First-principles data

Formula; Symmetry; Case; Functional; Remark; Result
NiCu3Mg2; P-3m1; -; DFT-PBEsol; -; "density of states N(E) averaged over approximately E_F ± 0.2 eV 0.530 states/eV per atom; G_H 32.57 GPa; aggregate Young's modulus Y (VRH) 87.87 GPa; c11 156.0 GPa; c12 65.29 GPa; c13 54.94 GPa"
CdHg2S5Zn2; #160; -; DFT (r2SCAN); -; harmonic average of the effective mass of holes over crystal directions 0.281 mₑ
cubic Laves phase Cr2Nb; -; -; hybrid DFT (HSE06); -; density of states N(E) averaged over approximately E_F ± 0.2 eV 0.551 states/eV per atom
Al3CaFe2; #123; -; SevenNet-0 (machine-learned potential); without LO-TO splitting; top zone-centre optical mode 275 1/cm
AsAuKRb; #11; biaxial ε_∥ = -1.5%, (010) plane; hybrid DFT (HSE06); -; calculated minimum direct band gap 1.588 eV
CrHf4W; #123; -; hybrid DFT (HSE06); -; lowest optical phonon frequency at Γ (imaginary shown as negative) 54.04 1/cm
B2 ruthenium aluminide; #221; -; AM05; without LO-TO splitting; top zone-centre optical mode 329 1/cm
LiNbOsPb; #216; -; DFT (LDA); -; "lowest optical phonon frequency at Γ (imaginary shown as negative) 151.4 1/cm; signed birefringence (n_ε − n_ω) 0.000"
BiCu2In; #6; at 8 GPa; hybrid DFT (HSE06); -; cell volume per atom 18 Å³/atom
AlAs2In3Sb2; #156; at 6 GPa; DFT (r2SCAN); doubtful: the gap is so narrow that the bands may be crossed or inverted; calculated E_g 0.1 eV
Al3CuLa2; #8; -; hybrid DFT (HSE06); -; lowest optical phonon frequency at Γ (imaginary shown as negative) 74.72 1/cm
CGe4Sn; #119; at 3 GPa; hybrid DFT (HSE06); without LO-TO splitting; top zone-centre optical mode 533 1/cm
Bi2Ca3In6Sb; #12; -; DFT (r2SCAN); -; cell volume per atom 28 Å³/atom
KNaSi2Tl2; #99; -; DFT-PBEsol; -; enthalpy of formation 0.2 eV atom⁻¹
InV2; #139; uniaxial ε_[001] = +3%, ε_⊥ = 0; PET-OMat-S (machine-learned potential); -; "strain energy per atom 8.582 meV/atom; uniaxial normal stress (compression negative) 5.561 GPa"
BeCd2Te3; P3m1; -; hybrid DFT (HSE06); -; calculated E_g 2.0 eV